- Y5Cu4Al (#123), (110) surface plane, 9.7 Å film: PBEsol vacuum work function 3.34 eV
- Zr2Ru12Si7 (#174), neutral Zr interstitial, 42-atom cell: SOGGA DOS within ~0.4 eV of EF 0.717 states/eV per atom
- pyrite-type PdN2 (Pa-3): HSE06 computed energy of the lowest unoccupied state relative to the highest occupied state 0.121 eV
- Ag3Cu (#166), (11-20) surface plane, 5.6 Å film: r2SCAN ⟨dNN⟩ 2.656 Å, distance between the top and bottom atomic planes of the slab 4.249 Å, shortest interatomic distance d_min 2.407 Å
- Hf5CN4 (#139): PBEsol lowest zone-center optical phonon frequency (negative if imaginary) 89.86 cm⁻¹
- Al5Se8, film, in (001) orientation,, about 10 Å thick, with Te for the outermost Se: PBEsol (remark: doubtful) DOS within ~0.2 eV of EF 0.250 states/eV per atom
- CuAlSTe (#9), (010) surface plane, 7.9 Å film: N12 (remark: doubtful: it includes the strain energy of another functional's geometry) surface formation energy 0.33 J/m²
- Ti2WSi2 (#127): PBEsol+DMFT largest screened d-shell local moment in the paramagnetic phase 0.083 μ_B, largest instantaneous d-shell moment m_inst 1.609 μ_B, quasiparticle mass enhancement 1/Z 1.081
- Co2NiAgAl4 (#12), Co-site Fe, 1 in 8: r2SCAN substitution energy E_sub -0.27 eV
- Ca4AuBi3 (P4/mmm), Ag substituting for Au, 1 in 4: r2SCAN+SOC (remark: doubtful) DOS within ~0.4 eV of EF 0.316 states/eV per atom
- Ca3ZnN (#221): LDA formation energy -0.63 eV/atom
- YbRh2Si2 (#139), Rh-site Cu, 1 in 10: r2SCAN (remark: doubtful) DOS within ~0.4 eV of EF 2.208 states/eV per atom
- BeCu2Cl4 (#121), neutral Cu interstitial, 35-atom cell: optB86b-vdW total spin magnetic moment of the cell 0.954 μ_B, largest on-site spin moment 0.150 μ_B
- InGaSe2 (Pmma): OFR2 (remark: doubtful: it includes the strain energy of another functional's geometry) formation energy -0.59 eV/atom
- ordered Ga2Se1.5Te1.5 (#8), neutral Se vacancy (site 2 of 3), 30-atom cell: HSE06 computed width of the largest electronic gap close to EF 1.656 eV, computed energy of the lowest unoccupied state relative to the highest occupied state 1.656 eV
- Cu3Au-type Pt3Sn, Sn-site Cd, 1 in 8: PET-OMat-S (machine-learned potential) substitution energy E_sub 0.42 eV
- Sc6Sn2Si (#189), (10-10) surface plane, 13.3 Å film: r2SCAN vacuum work function 3.62 eV
- SbSeCl (#12): LDA computed band gap 0.73 eV
- LiBaAlF6 (#149): PBEsol static relative permittivity 8.0
- MnRh2Al (Fm-3m), (110) surface, 6.3 Å film: PET-OMat-S (machine-learned potential) surface formation energy 1.95 J/m²
- Ga4BAs3Sb2 (#160), (11-20) surface plane, 8.0 Å film: r2SCAN surface formation energy 0.61 J/m²
- Sc3GaO (Cmcm), (110) surface, 9.5 Å film: HSE06 DOS within ~0.2 eV of EF 0.488 states/eV per atom
- Sr2ZrSnO6 (P21/c), (010) surface, 5.8 Å film: HSE06 VBM depth below vacuum 6.02 eV
- 1T-PdSe2, nanosheet, 4 layers: rVV10 cleavage energy 0.79 J/m²
- Co3Al2B2 (#65), (100) surface plane, 7.3 Å film: PBEsol DOS within ~0.2 eV of EF 0.723 states/eV per atom, spin polarization around the Fermi energy -16.13 %, largest on-site spin moment 1.124 μ_B
- LaScC (#59): PBEsol lowest zone-center optical phonon frequency (negative if imaginary) 69.35 cm⁻¹
- Fe3Al2Ge (P63/mmc), (10-10) surface, 12.6 Å film: r2SCAN magnetic moment 1.06 Bohr magnetons per atom
- InSbO3 (#148): HSE06+D3(BJ) (remark: doubtful) orientationally averaged effective hole mass (harmonic average) 1.609 m_0
- TiMo2Si2C5 (#156): r2SCAN lattice constant a 3.161 Å, unit cell dimension c 13.72 Å
- ordered Ta0.25Nb0.75As0.5P0.5 (#5): r2SCAN+rVV10 DOS within ~0.4 eV of EF 0.223 states/eV per atom
- γ-CuTi-type TiAg: SCAN DOS within ~0.4 eV of EF 0.518 states/eV per atom
- InTe, nanosheet: PBEsol VBM depth below vacuum 5.45 eV